Compound	Space group	Case	Method	D(E) averaged from about 0.4 eV below to about 0.4 eV above E_F [states/eV per atom]
LiPtIn2	Fm-3m	neutral In vacancy, 32-atom cell	PBEsol	0.288